First-principles data

When LiBSiS₄ (I4̄, tetragonal) is calculated with HLE16, the hole mass (harmonic mean over directions) is 0.863 m_e. When BaCd2AuZn (I4mm) is calculated with PBEsol, the resistivity at 300 K is 25 μΩ cm. When ordered RuGe₀.₂Si₀.₈ (P4/mmm, tetragonal) is calculated with SevenNet-l3i5 (machine-learned potential), the shear modulus (Hill average) is 51.42 GPa, the Young's modulus (Hill average) is 144.7 GPa, the elastic constant C11 is 365.0 GPa, the elastic constant C12 is 215.2 GPa, the elastic constant C13 is 220.4 GPa and the elastic constant C33 is 308.4 GPa. We ran PET-MAD-S 1.6 (machine-learned potential) on Mo₂CuAl₉ (P312, trigonal) and found that its volume is 15 Å³ per atom. When TaMn₄Rh (F4̄3m, cubic) is calculated with r2SCAN (remark: doubtful: the average over energy may be far from the value at the Fermi level itself, and can even change the other way), the density of states within about 0.2 eV of the Fermi level is 0.855 states/eV per atom. In the lab, In0.4Ga0.6Sb (alloy, F-43m) shows a band gap of 0.4 eV (polycrystal, 300 K, electrical and optical). When ordered In₀.₄Ga₀.₆Sb (R3m, rhombohedral) is calculated with r2SCANh, the calculated smallest direct gap is 0.261 eV. When AgZn₂InO₄ (I4̄2m, tetragonal) is calculated with r2SCAN, the lattice constant a is 4.758 Å, the lattice constant c is 9.728 Å, the density is 6.296 g/cm³, the mean distance to the nearest neighbour is 2.033 Å, the shortest distance from In to its first shell of neighbours is 2.067 Å and the longest distance from In to its first shell of neighbours is 2.067 Å. When Sc2YGaN4 (C2/m) is calculated with r2SCAN, the lowest optical phonon at the zone centre (negative if imaginary) is -104.8 cm⁻¹, the mean electronic relative permittivity is 8.721 and the long-wavelength refractive index (mean over directions) is 2.953.